Computed values

formula; symmetry; theory; remark; result
Hf2V2C3N; Pmmm; GGA-PBEsol; -; mean atomic volume 11 Å^3/atom
Ni₄MnGe₃; Im3̄m; r²SCAN+rVV10; not the ground state; mean atomic volume 12 Å^3/atom
Al2InGaAsSb3; Amm2; GGA-PBEsol; -; E_f -0.1 eV/atom
ordered Sn₀.₂Ge₀.₄Si₀.₄; R3m; HSE; -; mean atomic volume 24 Å^3/atom